Pt3SeS3Te2 in P3m1, trigonal by rev-vdW-DF2 => formation energy from the elements -0.37 eV/atom
Pu2Rh2In in P4/mbm, tetragonal, under uniaxial strain of +2.4% in the [100] direction by HISS => calculated band gap Eg 0.00 eV
UTcC2 in Pnma, orthorhombic, sheared by +3% between the [001] and [100] axes by optB86b-vdW => DOS near EF (about ±0.4 eV) 1.243 states/eV per atom
Cd3MgSe4 in R3m, rhombohedral by PET-MAD-S 1.6 (machine-learned potential) => isotropic shear modulus μ (Hill approximation) 16.27 GPa, E_Hill 43.90 GPa, elastic modulus C11 74.78 GPa, elastic modulus C12 37.99 GPa, elastic modulus C13 32.55 GPa, elastic modulus C33 80.36 GPa
B7As3Sb4 in R3, rhombohedral, biaxially strained by -1.2% in the (0001) plane by mTASK => me* 0.28 m0
Ni5In2 in Cccm, +3% biaxial strain in the (001) plane, other dimensions held by r²SCAN (remark: doubtful) => strain energy per atom 24.84 meV per atom
Sr3ScPt4 in P4/mmm, tetragonal by PBEsol => ρ_calc 10.33 g/cm^3, average nearest-neighbour interatomic distance 2.980 Å, lattice parameter a 3.457 Å, lattice parameter c 14.63 Å, average of the 14 shortest interatomic distances from the Sr site 3.308 Å
Sr3Y2MoO9 in P-3m1, trigonal by r²SCAN-L (remark: doubtful: it includes the strain energy of another functional's geometry) => formation energy from the elements -3.04 eV/atom
InScN2 in P-3m1, trigonal by r²SCAN => min. optical phonon freq. at Γ (imag. as negative) 117.5 1/cm
SrGaAlSe4 in P4/nbm, tetragonal by HSE06 => lattice parameter a 7.806 Å, lattice parameter c 6.230 Å, ρ_calc 4.377 g/cm^3, average nearest-neighbour interatomic distance 2.524 Å
UNi4In in F-43m, cubic, under uniaxial strain of +1.5% in the [110] direction by SevenNet-0 (machine-learned potential) => strain energy per atom 0.757 meV per atom, uniaxial normal stress (compression negative) 1.127 GPa
CsCl-type IrAl, under uniaxial strain of +0.75% in the [001] direction by HSE06 (remark: doubtful) => average vF 6.425 10⁵ m/s